Computed values

r2SCAN meta-GGA predicts that TaHfC2 in C2/m has an average DOS within approximately ±0.4 eV of the Fermi level of 0.254 states/eV per atom.
GGA-PBEsol gives V4Nb3 in R-3m (fixed V4Mo3 cell) an average DOS within approximately ±0.2 eV of the Fermi level of 1.537 states/eV per atom.
HSE06 hybrid DFT gives Ba2SnOS3 in Immm a computed Eg (direct) of 1.628 eV.
DFT-LDA predicts that ordered MoS0.5Se1.5 in Cm has a computed bandgap of 0.81 eV.